First-principles data

Within rev-vdW-DF2, an ordered monolayer of the thiol C6H6S (R-SH → RS* + ½ H2, R = phenyl) on bare Rh(111) (4.6 molecules per nm², 2 per cell) is found to have a ⟨N_bonds⟩ (molecule–surface) of 3 per molecule and an average distance from the adsorbate's S to the surface Rh atoms it is bonded to of 2.28 Å.

Within r2SCAN molecular dynamics, one impact of a neutral 25 eV He atom on rearranged amorphous Si₃N₄ with NH₂ and NH groups (normal incidence, impact line 1.12 Å from a N atom 4.2 Å below the top and 0.41 Å from a Si atom 5.2 Å below the top, slab at 0 K) (remark: not checked against measurements; the pseudopotentials make the closest collision's repulsion too low; one trajectory, not a mean; a learned potential made the glass) is found to have a number of broken bonds remaining in the slab of 0.00.